Calculated properties

compound; space group; theory; formation energy per atom [eV/atom]
Al3 Cd2 Ga1 S8; C2; r2SCAN meta-GGA; -1.09